According to HSE06, akimotoite (MgSiO3) (space group R-3) (-3% uniaxial strain along [1-100]) has a calculated Eg^dir of 8.390 eV, a hole effective mass (harmonic mean over directions) of 1.514 m_0, an E_strain of 10.40 meV per atom and a longitudinal stress in uniaxial tension (+) or compression (−) of -12.53 GPa. As measured, unstrained MgSiO3 (enstatite, Pbca) has a band gap of 8.8 eV (300 K, normal-incidence specular reflectance).
According to GGA-PBEsol, Be3Zn3S4Te2 (space group P3m1) (+0.75% biaxial strain in the (0001) plane) has an E_strain of 0.965 meV per atom and a half-trace of the in-plane stress tensor (compression negative) of 1.166 GPa.
At the HSE06 level, MgAg2SiOSe3 (space group Cm) shows a mass per unit volume of 4.938 g/cm3, a mean nearest-neighbor separation of 2.150 Å, a lattice constant a of 7.544 Å, a lattice parameter b of 7.820 Å, a c lattice constant of 6.975 Å and a conventional-cell β of 121.6 degrees.
According to GGA-PBEsol, Bi₂Sn₃Se₆ (space group P3̄1m, trigonal) has a density of states within about 0.4 eV of the Fermi energy of 0.154 states/eV per atom.
According to r²SCAN, Co₈Ru₄W₂MoNb (space group I4mm, tetragonal) (5 GPa) has a mean atomic volume of 12.2 Å3/atom.
At the vdW-DF-cx level, ZnCdMg₂Te₄ (space group Cm, monoclinic) shows a me* of 0.11 m_0.
According to Stillinger-Weber (force field), Zn₄HgCd₃S₈ (space group R3m, rhombohedral) has a mean atomic volume of 22.2 Å3/atom.
According to GGA-PBEsol, Al₃InPSb₃ (space group Pmm2, orthorhombic) has a mean atomic volume of 28.0 Å3/atom.
According to rMS-RPBEl, C₆H₁₄N₄O₄S₂ (space group P1̄, triclinic) (2 GPa) has a calculated Eg^dir of 2.743 eV.
According to rigid-ion Morse (force field), ZnCa₂O₃ (space group P3̄m1, trigonal) has a B0 of 131 GPa.
According to HSE06, Hf2Ti2Al3 (space group P6/mmm) (+3% uniaxial strain along [1-100], other dimensions held) has a calculated bandgap energy of 0.00 eV.
At the GGA-PBEsol level, In₃Ga₃P₂Sb₄ (space group Cm, monoclinic) (under biaxial strain of +3% in the (001) plane) shows a mean atomic volume of 29.5 Å3/atom.
At the r²SCAN level, antiperovskite Sr3SnO (space group Pm-3m) (-3% biaxial strain in the (001) plane) shows a mass per unit volume of 5.050 g/cm3, a mean nearest-neighbor separation of 2.730 Å, a shortest Sn–neighbor distance in the first coordination shell of 3.534 Å, a longest Sn–X distance (X = first-shell neighbor) of 3.618 Å and a lattice strain perpendicular to the (001) planes of 1.555 %. In the lab, unstrained Sr3SnO (perovskite type, Pm-3m) shows a density of 4.78 g/cm³.
At the SCAN0 level, GaKS₂ (space group I4̄2d, tetragonal) shows a calculated bandgap energy of 4.71 eV.
At the BEEF-vdW level, TaPtBr₆ (space group C2/m, monoclinic) shows a density of states within about 0.2 eV of the Fermi energy of 0.428 states/eV per atom.
According to SevenNet-0 (machine-learned potential), AlPtCoTi (space group Pmma, orthorhombic) has a mean atomic volume of 14.1 Å3/atom.